Computed values

We ran HSE06 on triclinic Pb₂(HF₂)(PF₆)F₂ (P1̄) and found that its calculated least direct gap is 6.97 eV.